Calculated properties

amorphous InGaZnO4 with a low mass density of 5.53 g cm⁻³, In atom (bonded to 5 O; to 6 O without the defect; 2.22 Å from the defect) at an O vacancy (charge +2; the missing O was bonded to 2 In and 1 Zn; nearest metals In at 2.2 Å, In at 2.4 Å, Zn at 2.6 Å, Zn at 3.7 Å and Zn at 3.7 Å); LAK on r2SCAN geometries (remark: such values missed their lab check, which had only other elements; a learned potential made the glass); indium-115 quadrupolar coupling C_Q: -266 MHz